Formula  Space group  Functional  Formation energy per atom [eV per atom]
Sm3Au3Sb4  I-43d  r2SCAN  -0.99
Ba4Pd2HfO8  I-4m2, no. 119  HSE06  -2.40
KInSe  P63mc, no. 186  r2SCAN+rVV10  -0.85
RbTaNb2O8  P2/c, no. 13  r2SCAN+rVV10  -2.90
Ac2MoO6  I41/acd, no. 142  r2SCAN  -3.17
ZnAl2SiP4  I-42m, no. 121  r2SCAN  -0.57
Ti2W7N10  I4/mmm, no. 139  r2SCAN  -0.80
Ni3ZnC  Pm-3m, no. 221  r2SCAN  -0.05
CaSnSe2  P4/mmm  r2SCAN+rVV10  -1.38
CuTe2O4I  Pca21  r2SCAN+rVV10  -0.86
SrPdO3  Pbca  r2SCAN+rVV10  -1.69
Ba4WN4  C2/c, no. 15  r2SCAN  -0.91